Al1 Ge1 Na1(100) slab [P4/nmm, #129], 4.2-Å-thick slab by SevenNet-l3i5 (machine-learned potential) => surface formation energy 0.5 J/m^2
In1 Sb1 Se2 Te1, tin-on-antimony substitution in a sheet, 25% Sn-doped by PBEsol (remark: doubtful: the moment doesn't fit the electron count, so bands are partly filled on this k-mesh) => cell spin magnetic moment 0.531 μB, largest local spin magnetic moment μ_spin 0.052 μB
vanadium disulfide (VS₂) [P6₃/mmc, #194], nanosheet, layer number N = 1 by PBE+D3(BJ) => E_vac − E_F 5.9 eV
As1 In2 N1 [P3m1, #156] by r²SCAN+D3(BJ) => DOS within ~0.4 eV of E_F 0.119 states/eV per atom